## the gas-phase ligand exchange NbI5 + Al(C2H5)3 → Nb(C2H5)I4 + Al(C2H5)2I
PW6B95-D3(BJ) on a saddle from the learned potential OrbMol-v2 results
remark: not checked against measurements; DFT didn't confirm this saddle
relative electronic energy of the singlet TS for step 2 of 2 (separated reactants taken as zero): -81.1 kJ mol⁻¹

## OH-terminated α-cristobalite SiO2(101) with 4.9 single Si-OH groups per nm², band of the Hf-Cl stretch of Cl bonded to Hf (2 modes per cell) at the reacting site after the step O-HfCl3* + tBuOH → O-HfCl2(OtBu)* + HCl (earlier: HfCl4 binds at O-H and loses Cl as HCl), cell area 1.6 nm²
DFT-PBEsol results
remark: not checked against measurements; the product may have lower forms; less sure, as it couples to atoms that were held; rough, from few k-points
sum of the two in-plane components of the infrared intensity per cell: 37 km/mol

## AlN(10-10), with one NH2 on each top Al and one H on each top N, N atom (in C2H8AlN2; bonded to H, N and Al; accepting 2 H bonds from N, donating an H bond to N) of the adsorbed product of the step N-AlEt2* + N2H4 → N-AlEt(NHNH2)* + C2H6 (earlier: AlEt3 monomer binds at N-H and loses Et as C2H6), coverage 1.08 per nm²
PBEsol ΔSCF on r2SCAN+rVV10 geometries results
remark: its lab check passed, but had no case like this; the product may have lower forms
BE(N 1s) relative to E_vac of the surface prior to adsorption (single-line experimental calibration): 402.31 eV
N 1s core-level shift with respect to the substrate line: 1.37 eV

## reaction Ir(C2H4)2(Cp)* → Ir(C2H4)2* + (Cp)* on Ir(111) precovered with 5.6 CO per nm², surface cell area 1.61 nm²
r2SCAN+rVV10//rev-vdW-DF2 results
remark: the same calculation in rev-vdW-DF2 missed its lab check on clean surfaces' barriers; DFT didn't follow the whole path
activation energy from the adsorbed reactant: 0.58 eV

## bare Si(001) slab with the (2×1) reconstruction, band of the bend of CH bonded to three Si (2 modes per cell) at the reacting site after the step PH3(g) → PH2* + H* (at the two atoms of one dimer (bare Si and bare C)), cell area 2.4 nm²
DFT-PBEsol results
remark: not checked against measurements; the product may have lower forms
IR intensity per cell from the dynamic dipole normal to the surface: 1.6 km/mol

## wurtzite Zn0.67Mg0.33O with 2.08% of the anions replaced by S, stress-free, one Zn32Mg16O47S SQS, most favourable unconstrained ferroelectric reversal path identified in a cell of 48 f.u.
r2SCAN+rVV10 results
cell volume per cation at the saddle point: 22.71 Å³
transition-state c/a ratio: 1.309
theoretical energy gap (at the transition state): 2.05 eV

## NbAl3 in I4/mmm, complex formed by a niobium monovacancy and the oxygen interstitial (V_Nb–O_i), Strukturbericht D0_22
RPBE results
remark: not checked against measurements
relative formation energy of O (most stable site = 0) under extreme Al-rich conditions, at which a native defect forms at no energy cost: 0.00 eV
relative formation energy of O (most stable site = 0) under extreme Nb-rich conditions, at which a native defect forms at no energy cost: 1.01 eV
formation energy relative to the most stable O site, at the midpoint of the chemical potential range: 0.00 eV

## β-Ga2O3 (C2/m) with 4.17% P occupancy of the Ga sublattice (N_P = 1.6×10²¹ cm⁻³), charge-neutral periodic doping, site bonded to 4 oxygen atoms, cell fixed to the undoped r2SCAN lattice, dopant site symmetry m, no spin-orbit interaction
LAK on r2SCAN geometries results
remark: not checked against measurements; another form is close in energy, and other methods may prefer it
conduction band velocity normalized to the undoped band's at the level one electron per dopant would reach (corrected for the dopant array's band folding): 0.95
unfolded CB spectral weight at EF assuming 1 e⁻ per dopant: 77 %
P character of the conduction band at the Fermi level corresponding to one electron per dopant: 3.0 %
host CB weight on the substitution site before doping (at EF for one electron per dopant): 2.1 %

## the reaction 1/2 [RhCl(CO)2]2(g) + 1/3 H2(g) → Rh(s) + 2 CO(g) + 2/3 HCl(g) + 1/3 Cl(g)
rev-vdW-DF2 results
remark: this method missed its lab check, putting depositions too far uphill
ΔG at 300 °C with each gas at 1 bar: 0.59 eV
ΔG at 400 °C with each gas at 1 bar: 0.30 eV

## reaction TiCpCl3* + SiH3* → TiCpCl2* + SiH3Cl* on Si/Ti-terminated Ti5Si3(0001)
rev-vdW-DF2 results
remark: this method missed its lab check; the program warned about an electronic state
barrier height from the separately adsorbed reactants: 2.14 eV

## interstitial Y in amorphous Ta39Al14N47, initial guess: largest voids, structure relaxed, mean across sites
PBEsol on r2SCAN geometries results
remark: not checked against measurements; a learned potential made the glass
solution energy relative to bulk Y: -0.64 eV

## Cl_O in amorphous In-Ga-Zn-O (In:Ga:Zn = 1:1:2), site: O, original neighbors: Zn 1.93 Å, Zn 2.01 Å, In 2.08 Å, Zn 2.11 Å
HSE06 (relaxed in HSE06) results
remark: a learned potential made the glass; not checked against measurements; one site in one model; one of its charges may have a lower form; the ion has left its site, so it's more like an interstitial near a neutral vacancy; includes a lasting rearrangement of the glass
(+/-) level's depth below the conduction band minimum: -0.36 eV